- InGaAl2Sb4 (P1), Cm order with 54% unlike pairs: DFT (PBE) relative energy vs. the Cm ordering with 46% heteroatomic pairs 0.709 meV per atom
- In2GaAlP4 (P1, #1), P1 ordered phase, 58% dissimilar pairs: SevenNet-l3i5+D3(BJ) (machine-learned potential) relative energy vs. the Cm ordering with 46% heteroatomic pairs -12.28 meV per atom